DFT results

| Compound | Space group | Case | Theory | Calculated lowest direct band-gap energy E_dir [eV] |
|---|---|---|---|---|
| LaCoPoO6 | P312 | - | Hartree-Fock | 12.59 |
| ZnTiN2 | I-42d | +4.5% biaxial strain in the (001) plane | DFT-HSE06 | 3.535 |